Compound  Symmetry  Case  Method  Remark  Result
WPtNi  I4mm  (100) surface, thickness t = 5.4 Å  vdW-DF-cx  -  electron work function 4.7 eV
Na2InBiI6  R3  point defect Hf(Bi), 1 out of 4  LDA  doubtful: it includes the strain energy of another functional's geometry  energy of substitution -1.0 eV
La4GeP2  Cmcm  (110) surface, 8.1 Å film  HSE06  -  mean density of states in a window of roughly ±0.2 eV centred on EF 0.647 states/eV per atom
Ta3Ge2  P4/mbm  (100) surface, thickness t = 10.2 Å  r2SCAN  -  mean nearest-neighbour (NN) spacing 2.614 Å; slab thickness d between the centres of the outermost atoms 8.973 Å; min. internuclear distance 2.567 Å
B2 CoAl  Pm-3m  point defect B(Al), 6.25% B substitution  r2SCAN  doubtful: the k-mesh, or the interpolation on it, may be too coarse  mean density of states in a window of roughly ±0.4 eV centred on EF 0.446 states/eV per atom
BaSr3Pd  I4mm  (100) surface, 12.1 Å film  BLYP  doubtful: it includes the strain energy of another functional's geometry  specific surface energy 0.4 J/m^2
Ti8Al3  C2/m  point defect Ga(Al) (next to 12 Ti), 1 out of 9  SevenNet-l3i5 (machine-learned potential)  -  energy of substitution -0.2 eV
Rh4NiZnIn2  P4/mmm  -  PET-OMat-S (machine-learned potential)  -  Voigt–Reuss–Hill shear modulus 59.10 GPa; Young's modulus (Voigt–Reuss–Hill average) 158.8 GPa; C11 271.1 GPa; C12 89.29 GPa; C13 146.3 GPa; C33 214.1 GPa
NiCo2Se4  C2/m  -  LDA  -  mean density of states in a window of roughly ±0.2 eV centred on EF 0.712 states/eV per atom
Si6CGe5  P1  point defect C(Ge) (q = 0) (site 3 of 3), relative to the pure elements, supercell of 36 atoms  PBEsol  -  energy of formation 1.1 eV
Sc4Ga3Ge  Pmm2  Sn substituting for Ga (site 1 of 3), 1 in 12  HSE06  -  mean density of states in a window of roughly ±0.4 eV centred on EF 0.541 states/eV per atom
AtCl3  Cmc2_1  -  HSE06+D3(BJ)  doubtful: it relaxed to a cell whose proportions differ from the given one's by over 8%  Voigt–Reuss–Hill shear modulus 4.04 GPa; Young's modulus (Voigt–Reuss–Hill average) 10.97 GPa; Poisson's ratio from the Hill-averaged bulk and shear moduli 0.356
BaSnS3  C2/m  -  MACE-MPA-0 (machine-learned potential)  -  heat of formation -1.1 eV/atom
4H-NbSe2  P-6m2  -  GFN1-xTB (tight binding)  doubtful: it relaxed to a cell whose proportions differ from the given one's by over 8%  mean density of states in a window of roughly ±0.4 eV centred on EF 1.117 states/eV per atom
ScVO4  C2/c  point defect Hf(Sc), 1 out of 4  r2SCAN  -  unit-cell parameter a 6.890 Å; b 10.57 Å; unit cell dimension c 4.871 Å; mean distance between the dopant and its 8 nearest neighbours 2.183 Å; relative change in mean atomic volume -0.317 %
V6RhGa  Pm-3  point defect Au(Rh), 1 out of 4  PET-OMat-S (machine-learned potential)  -  energy of substitution 1.0 eV
La2Fe2O3S2  I4/mmm  (100) surface, thickness t = 3.9 Å  HSE06  -  CBM depth below vacuum 3.6 eV
ZnC  P-3m1  point defect Si(C), 1 out of 18  r2SCAN+D3(BJ)  -  mean density of states in a window of roughly ±0.4 eV centred on EF 0.157 states/eV per atom
Ca4AlSn3  C2/c  point defect Na(Ca), 1 out of 16  HSE06  doubtful  mean density of states in a window of roughly ±0.4 eV centred on EF 0.172 states/eV per atom
CsBi2F7  Cmmm  -  r2SCAN  -  theoretical band-gap energy 4.2 eV
CdHg2ZnS4  P3m1  (11-20) surface, thickness t = 4.0 Å  HSE06  -  ionization energy 6.4 eV
W3MoGeSi7  Imm2  point defect W(Si) (q = 0) (site 1 of 5), 36-site supercell  r2SCAN+SOC  -  mean density of states in a window of roughly ±0.4 eV centred on EF 0.263 states/eV per atom
Hf5MoRu4  P4/mmm  (101) surface, thickness t = 9.5 Å  r2SCAN+SOC  doubtful: it includes the strain energy of another functional's geometry  specific surface energy 2.9 J/m^2
ScGa11Ge6O30  P1  -  PBEsol  doubtful: the cell isn't fully relaxed  compression modulus 162 GPa